{"formula": "pyrite-type CdSe₂", "sg": "Pa3̄", "case": "temperature: 300, grain: 50", "xc": "Boltzmann equation in r2SCAN+rVV10", "average κ_L at 300 K (BTE, r2SCAN) [W/m-K]": 1.70, "smallest principal value of the lattice thermal conductivity tensor at 300 K from the Boltzmann transport equation with r²SCAN [W/m-K]": 1.70, "ratio of κ_L in the most conductive direction to that in the least conductive at 300 K (Boltzmann transport, r²SCAN)": 1.00, "average frequency-normalised phonon linewidth at 300 K (Boltzmann transport, r2SCAN) [%]": 4.6, "off-diagonal share of the lattice thermal conductivity at 300 K from r2SCAN Boltzmann transport [%]": 13, "κ_L (r2SCAN+vdW, 300 K, grain size 50 nm) [W/m-K]": 1.1}
{"formula": "P2S", "sg": "Imm2", "case": "temperature: 300", "xc": "Boltzmann equation in r2SCAN", "average κ_L at 300 K (BTE, r2SCAN) [W/m-K]": 6.51}
{"formula": "LiAlF₄", "sg": "P2₁/c", "case": "temperature: 300", "xc": "Boltzmann equation in r2SCAN", "average κ_L at 300 K (BTE, r2SCAN) [W/m-K]": 6.36}
{"formula": "TaOICl", "sg": "C2/m", "case": "temperature: 300", "xc": "Boltzmann equation in r2SCAN+rVV10", "average κ_L at 300 K (BTE, r2SCAN) [W/m-K]": 10.42}
{"formula": "CaNb₂O₆", "sg": "Pbcn", "case": "temperature: 300", "xc": "Boltzmann equation in r2SCAN", "average κ_L at 300 K (BTE, r2SCAN) [W/m-K]": 3.82, "lowest directional κ_L at 300 K (r2SCAN) [W/m-K]": 2.84, "lattice thermal conductivity anisotropy κ_max/κ_min at 300 K (r2SCAN)": 2.0, "mean relative phonon linewidth at 300 K (r2SCAN) [%]": 2.0, "off-diagonal share of the lattice thermal conductivity at 300 K from r2SCAN Boltzmann transport [%]": 15}
{"formula": "LaHoO₂Te", "sg": "P4/nmm", "case": "temperature: 300", "xc": "Boltzmann equation in r2SCAN", "average κ_L at 300 K (BTE, r2SCAN) [W/m-K]": 5.04, "lowest directional κ_L at 300 K (r2SCAN) [W/m-K]": 1.75, "lattice thermal conductivity anisotropy κ_max/κ_min at 300 K (r2SCAN)": 3.8, "mean relative phonon linewidth at 300 K (r2SCAN) [%]": 1.8, "off-diagonal share of the lattice thermal conductivity at 300 K from r2SCAN Boltzmann transport [%]": 3}
{"formula": "CaAl₂As₂", "sg": "P6₃/mmc", "case": "temperature: 300, grain: 50", "xc": "Boltzmann equation in r2SCAN+rVV10", "average κ_L at 300 K (BTE, r2SCAN) [W/m-K]": 12.24, "smallest principal value of the lattice thermal conductivity tensor at 300 K from the Boltzmann transport equation with r²SCAN [W/m-K]": 9.86, "ratio of κ_L in the most conductive direction to that in the least conductive at 300 K (Boltzmann transport, r²SCAN)": 1.36, "average frequency-normalised phonon linewidth at 300 K (Boltzmann transport, r2SCAN) [%]": 0.7, "off-diagonal share of the lattice thermal conductivity at 300 K from r2SCAN Boltzmann transport [%]": 1, "κ_L (r2SCAN+vdW, 300 K, grain size 50 nm) [W/m-K]": 6.0}
{"formula": "Dy3CuSiSe7", "sg": "P63", "case": "temperature: 300", "xc": "Boltzmann equation in r2SCAN+rVV10", "average κ_L at 300 K (BTE, r2SCAN) [W/m-K]": 1.42, "smallest principal value of the lattice thermal conductivity tensor at 300 K from the Boltzmann transport equation with r²SCAN [W/m-K]": 1.39, "ratio of κ_L in the most conductive direction to that in the least conductive at 300 K (Boltzmann transport, r²SCAN)": 1.08, "mean relative phonon linewidth at 300 K (dispersion-corrected r2SCAN) [%]": 2.0, "wave-like tunneling fraction of the lattice thermal conductivity at 300 K from r2SCAN with van der Waals corrections [%]": 13}
{"formula": "NaZn₂ScS₄", "sg": "P3m1", "xc": "Boltzmann equation in r2SCAN", "average κ_L at 300 K (BTE, r2SCAN) [W/m-K]": 5.72}
{"formula": "ZrCuSiAs-type LaZnAsO", "sg": "P4/nmm", "case": "temperature: 300", "xc": "Boltzmann equation in r2SCAN", "average κ_L at 300 K (BTE, r2SCAN) [W/m-K]": 5.95}
{"formula": "ZnCN₂", "sg": "R3m", "case": "temperature: 300", "xc": "Boltzmann equation in r2SCAN", "average κ_L at 300 K (BTE, r2SCAN) [W/m-K]": 10.35}
{"formula": "Sm₂OTeF₂", "sg": "P6₃/m", "case": "temperature: 300", "xc": "Boltzmann equation in r2SCAN", "average κ_L at 300 K (BTE, r2SCAN) [W/m-K]": 2.09, "lowest directional κ_L at 300 K (r2SCAN) [W/m-K]": 1.50, "lattice thermal conductivity anisotropy κ_max/κ_min at 300 K (r2SCAN)": 2.2, "mean relative phonon linewidth at 300 K (r2SCAN) [%]": 2.7, "off-diagonal share of the lattice thermal conductivity at 300 K from r2SCAN Boltzmann transport [%]": 16}